DFT results

- MoRu4Al3 (I4/mmm): DFT-LDA density of states within about 0.4 eV of the Fermi energy 0.501 states/eV per atom